At the WC level, a substitutional indium impurity at the tin site (InSn) (site 2 of 2) in PbSn<sub>2</sub>C<sub>3</sub> (P3m1, no. 156) (1 in 8) (remark: doubtful) shows a M<sub>tot</sub> per cell of 0.201 μB and a maximum site-projected spin moment of 0.023 μB.